DFT results

r2SCAN+U gives Cd2NiO4 (#91) (temperature: 600, carriers: holes, doping: 19) a best-to-worst-axis S²σ ratio at 600 K from AMSET, at the hole concentration that maximises the best-axis S²σ of 1.2, a peak p-type ZT at 600 K with an assumed lattice thermal conductivity of 0.36, a deformation potential constant for holes of 1.2 eV, an ion-clamped dielectric constant passed to AMSET of 8.1 and a static permittivity entered in the AMSET transport calculation of 16.4. r2SCAN gives Y3Au3Sb4 (I-43d) (temperature: 600, carriers: holes, doping: 19) a best-to-worst-axis S²σ ratio at 600 K from AMSET, at the hole concentration that maximises the best-axis S²σ of 1.0, a peak p-type ZT at 600 K with an assumed lattice thermal conductivity of 1.84, a deformation potential constant for holes of 0.9 eV and an ion-clamped dielectric constant passed to AMSET of 22.4.